Calculated properties

I-42m Cu₂ZnGeS₄ (110) covered by I4₁/amd YSi₂ (101) was studied in r²SCAN+rVV10 (remark: this method failed a lab check: work of separation), where its separation work equals 1.83 J m⁻².

Within r²SCAN+rVV10, Fd-3m LaPt₂ (110) covered by Fm-3m Co₂MnSi (110) is found to have a separation work of 3.20 J m⁻², a closest atomic contact across the interface of 2.44 Å and a contact potential difference of 1.39 eV.

Pm-3m CsHgF₃ (100) covered by P6₃/mmc Os (0001) was studied in r²SCAN+rVV10 (remark: this method failed a lab check: work of separation), where its separation work equals 2.44 J m⁻².

Pnma GeSe (100) covered by Pm-3m TbMg (100), coincidence cell 3 was studied in r²SCAN+rVV10 (remark: this method failed a lab check: work of separation), where its separation work equals 2.37 J m⁻².

Within r²SCAN+rVV10, Pnnm CrB₄ (001) covered by I4₁/amd Sn (100), coincidence cell 3 is found to have a separation work of 2.09 J m⁻², a closest atomic contact across the interface of 2.35 Å and a contact potential difference of -0.715 eV.

Within r²SCAN+rVV10, F-43m TiNiSn (100) covered by P-6m2 TaN (10-10) (remark: this method failed a lab check: work of separation) is found to have a separation work of 2.09 J m⁻².

Within r²SCAN+rVV10, Pd(111) on BaO-ended BaZrO3(001) (cubic perovskite structure) (remark: this method failed a lab check: a work of adhesion's change between two substrates) is found to have an ideal work of separation (W_sep) of 1.02 J m⁻², an adhesion work (no more than twice the surface energy of the metal) of 1.02 J m⁻² and an angle of contact of 117 degrees.

Fm-3m NaH(100) on F-43m InP(110) was studied in r²SCAN+rVV10, where its separation work equals 0.533 J m⁻², its closest atomic contact across the interface equals 1.87 Å and its potential step due to the interface dipole equals -2.06 eV.